Computed values

| crystal | space group | case | functional | remark | gallium-69 contact hyperfine constant [MHz] | Ga-69 dipolar hyperfine constant A_dip (A∥ = A_iso + 2A_dip) [MHz] |
|---|---|---|---|---|---|---|
| wurtzite GaN | P63mc | Mn on Ga's site next to Si on Ga's site, charge +1, spin 2, about Cs symmetry, nucleus: Ga with 4 N at 1.94 to 1.96 Å, 3.16 Å from the atom with the most spin, mean of 2 alike | r²SCAN on HSE06 geometries | the isotropic part lacks core polarization; in a test radical the isotropic part was over 25% off the all-electron value | 17.3 | 0.93 |
| β-gallium oxide | No. 12 | selenium-on-oxygen substitution, charge +1, spin 1/2, on the O site with 3 Ga at a mean 1.91 Å, about C1 symmetry, nucleus: Ga with 5 O at 1.91 to 2.07 Å and 1 Se at 2.51 Å, 2.51 Å from the atom with the most spin | DD-PBE0 on HSE06 geometries | this charge is never the stable one; the isotropic part lacks core polarization | 31.9 | 11.8 |